TaMoS2Se2 (Pmc21), 2D form, 2 layers
functional: r2SCAN+rVV10
cleaving energy: 0.39 J m-2

CdZn3Se4 (Amm2), antimony atom occupying a selenium lattice site (Sb_Se) (next to 2 Cd and 2 Zn), 1 in 16
functional: r2SCAN+D4
total spin moment ms of the cell: 1 Bohr magnetons
largest local magnetic moment (spin contribution): 0.256 Bohr magnetons

SrYZn2Ga2 (P-3m1)
functional: r²SCAN
electronic density of states near the Fermi level (within about 0.2 eV): 0.356 states/eV per atom

Fe2RuNi2Cu (C2)
functional: HSE
remark: doubtful: it includes the strain energy of another functional's geometry
formation energy per atom: 0.14 eV/atom

Sc5Pd4Al(110) surface (P4/mmm), 7.0 Å film
functional: HSE
electronic density of states near the Fermi level (within about 0.2 eV): 0.529 states/eV per atom

AcCuF6(11-20) surface (R-3m), 10.7 Å film
functional: HSE
magnetization M: 0.25 μ_B/atom

NbV2Sn2S10 (P-3m1), antimony atom occupying a tin lattice site (Sb_Sn), 1 in 6
functional: HSEsol
total spin moment ms of the cell: 6.006 Bohr magnetons
largest local magnetic moment (spin contribution): 1.195 Bohr magnetons

Ba4SnGeP4 (P21)
functional: PET-MAD-S 1.6 (machine-learned potential)
bulk modulus B: 38 GPa